Simulation summary

formula	space group	theory	net spin moment [μB/atom]
Ag3CuCo2Sn2	Amm2	PBE	0.31